DFT results

Compound; Symmetry; System; Method; Result
GeNi4Si; Pmn21, orthorhombic; (100) facet, 3.7 Å film; MACE-MPA-0 (machine-learned potential); E_surf 1.7 J m⁻²
AsAu2O8P; P-4, tetragonal; -; GGA-PBEsol; compression modulus 56 GPa